Q: What does PBEsol on HSE06 geometries give for the B(C)–P(C) pair in 4H-silicon carbide (4H polytype, charge +1, spin 1/2, on the quasi-cubic site of C and the quasi-cubic site of C, about C1 symmetry, nucleus: C with 4 Si at 1.85 to 1.90 Å, 3.1 Å from the atom with the most spin)?
A: The isotropic ¹³C hyperfine coupling constant is 3.59 MHz, the b(¹³C) (where A∥ = a + 2b) is 4.11 MHz and the ∫(ρ↑ − ρ↓) dV over the atom's Voronoi cell is 0.036 electrons.

Q: What does r²SCAN on HSE06 geometries give for the Be(C)–N(C) pair in diamond (carbon) (charge +1, spin 1, about C3v symmetry, nucleus: C with 4 C at 1.53 to 1.55 Å, 2.42 Å from the atom with the most spin, mean of 3 alike) (remark: in a test radical the isotropic part was over 25% off the all-electron value)?
A: The isotropic ¹³C hyperfine coupling constant is 6.39 MHz and the b(¹³C) (where A∥ = a + 2b) is 2.11 MHz.